Simulation summary

r2SCAN on HSE06 geometries predicts that Mn incorporated on the La sublattice in A-La$_2$O$_3$ (charge -1, spin 5/2, about C3v symmetry, nucleus: La with 7 O at 2.33 to 2.79 Å, 3.42 Å from the atom with the most spin, mean of 3 alike) (remark: hardly checked against measurements for such a metal; the isotropic part lacks core polarization) has an isotropic HFCC for lanthanum-139 of 1.50 MHz and a lanthanum-139 axial hyperfine parameter b (with A∥ = a + 2b) of 0.23 MHz.